Crystal & Space group & Method & Electron effective mass [m_e] \\
\hline
Ag₂O₇P₂ & C2/c & r²SCAN & 3.50 \\
NaAuNpSe3 & Cmcm & r2SCAN+rVV10 & 4.20 \\